{"compound": "LaYSc2S4", "space_group": "P2/m", "method": "r²SCAN", "atomic volume [Å³ per atom]": 20.4}
{"compound": "Y5Ir2Zn", "space_group": "I4/mcm", "method": "r²SCAN", "atomic volume [Å³ per atom]": 24.7}
{"compound": "Ti4RuPd", "space_group": "P4/mmm", "method": "r²SCAN", "atomic volume [Å³ per atom]": 15.5}
{"compound": "Mg7Pd2Ag", "space_group": "P3m1", "method": "r²SCAN", "atomic volume [Å³ per atom]": 20.2}